Calculated properties

hexagonal BN (boron nitride) (P-6m2, #187) | rev-vdW-DF2 | ΔE relative to P63/mmc -2.37 meV/atom
rhombohedral graphite (C) (R-3m), started as C2/m | AIREBO (force field) (remark: doubtful: it includes the strain energy of another functional's geometry) | ΔE relative to P63/mmc 0.16 meV/atom
beta-quartz germanium oxide (P6222, #180) | LAK (remark: doubtful: it includes the strain energy of another functional's geometry) | ΔE relative to P63/mmc -75.79 meV/atom
monoclinic Cs2Se (dicesium selenide) (P21/c, #14) | revPBE+D3(BJ) (remark: doubtful: it includes the strain energy of another functional's geometry) | ΔE relative to P63/mmc -39.68 meV/atom
MgO (magnesium monoxide) | rigid-ion Morse (force field) | ΔE relative to P63/mmc -94.59 meV/atom
HfN (P-6m2) | PET-OMAD-S (machine-learned potential) | ΔE relative to P63/mmc 314.9 meV/atom
delta′-NbN (P63/mmc), started as NiAs type | PET-OMat-S (machine-learned potential) | ΔE relative to P63/mmc -19.09 meV/atom
cubic TiP (titanium(III) phosphide) (Fm-3m, #225), C2/m starting geometry | LDA (VWN) (remark: doubtful: it includes the strain energy of another functional's geometry) | ΔE relative to P63/mmc -53.63 meV/atom
CuSe (Fm-3m) | PBE (remark: doubtful: it includes the strain energy of another functional's geometry) | ΔE relative to P63/mmc 70.01 meV/atom
hexagonal InS (indium(II) sulfide) (P63/mmc, #194), initialized in the wurtzite phase | LDA (remark: doubtful: it includes the strain energy of another functional's geometry) | ΔE relative to P63/mmc 163.7 meV/atom
hexagonal SiC (carborundum) (P-6m2, #187) | PET-MAD-S 1.6 (machine-learned potential) (remark: doubtful: it includes the strain energy of another functional's geometry) | ΔE relative to P63/mmc 877.9 meV/atom
antifluorite disodium sulfide | PBE | ΔE relative to P63/mmc -104.5 meV/atom
orthorhombic BP (boron monophosphide) (Fmm2, #42) | LDA | ΔE relative to P63/mmc 9.04 meV/atom
rutile tungsten(IV) oxide | r2SCAN (remark: doubtful: it includes the strain energy of another functional's geometry) | ΔE relative to P63/mmc 46.48 meV/atom
anatase-type tin(IV) oxide | rigid-ion Morse (force field) | ΔE relative to P63/mmc -426.9 meV/atom
C15 MgZn2 (Fd-3m, #227), relaxed from Fd-3m | r2SCAN (remark: doubtful) | ΔE relative to P63/mmc 0.46 meV/atom
cubic Li3Ag (Fm-3m, #225) | TPSS (remark: doubtful: it includes the strain energy of another functional's geometry) | ΔE relative to P63/mmc -3.95 meV/atom
trigonal ZnS (zinc(II) sulfide) (P3m1, #156) | PBE+D3(BJ) | ΔE relative to P63/mmc 74.26 meV/atom
beta-copper monobromide (P63mc, #186) | r2SCAN (remark: doubtful: it includes the strain energy of another functional's geometry) | ΔE relative to P63/mmc -55.35 meV/atom
hexagonal NaBeAs (P63/mmc, #194), P63mc starting geometry | PET-MAD-S 1.6 (machine-learned potential) | ΔE relative to P63/mmc 0.00 meV/atom
ε-gallium monotelluride | rev-vdW-DF2 | ΔE relative to P63/mmc -0.90 meV/atom
tetragonal Sn (elemental tin) (P43212, #96) | PET-OMAD-S (machine-learned potential) | ΔE relative to P63/mmc 27.06 meV/atom
fluorite silicon(IV) oxide | non-SCC DFTB (tight binding) | ΔE relative to P63/mmc 1567 meV/atom
SrMnO3 (Pm-3m) | r2SCAN (remark: not the ground state; doubtful: it includes the strain energy of another functional's geometry) | ΔE relative to P63/mmc 40.02 meV/atom
cubic FeAs (iron monoarsenide) (F-43m, #216) | AM05 (remark: doubtful: it includes the strain energy of another functional's geometry) | ΔE relative to P63/mmc 621.8 meV/atom
Hf2N2S (P-3m1) | r2SCAN (remark: doubtful: it includes the strain energy of another functional's geometry) | ΔE relative to P63/mmc 16.77 meV/atom
monoclinic HgBiO2 (C2/m, #12) | MACE-MPA-0 (machine-learned potential) (remark: doubtful: it includes the strain energy of another functional's geometry) | ΔE relative to P63/mmc -109.8 meV/atom
tetragonal TiZn2 (I4/mmm, #139) | PBE (remark: doubtful: it includes the strain energy of another functional's geometry) | ΔE relative to P63/mmc -10.03 meV/atom